DFT results

We ran LAK on r2SCAN geometries on an H atom (of a hydroxyl; nearest O at 1.003 and 1.52 Å; its O has Ga at 1.83 Å (which has 4 O), Zn at 1.97 Å (4 O)) at interstitial H (charge -1; as a hydroxyl; nearest metals Zn at 2.4 Å, Ga at 2.5 Å, Ga at 2.5 Å, In at 2.7 Å and Zn at 3.2 Å) in a-InGaZnO4 (remark: such values missed their lab check, which had only other elements; a learned potential made the glass; metals trap two of the electrons, and in HSE06 such forms are almost never as stable as charge +1; includes a lasting rearrangement of the glass) and found that its ²H quadrupole coupling C_Q (eQV_zz/h) is 0.177 MHz and its asymmetry η_Q of the quadrupole coupling tensor is 0.06.